Formula	Case	Method	Remark	Arithmetic mean of the Cl-Hf ICOHP over added Cl atoms bonded to 1 Hf [eV]	ICOBI_avg (Cl–Hf) for added Cl with 1 Cl–Hf bonds
HCl-exposed a-HfO2 (initially 6.7 OH/nm²), HCl uptake 5.0 nm⁻²	lateral cell area of 1.20 nm²	r²SCAN+rVV10	a rebuilt layer, which a real surface needn't reach; from a provisional projection; one patch of a glass that a learned potential made	-2.96	0.47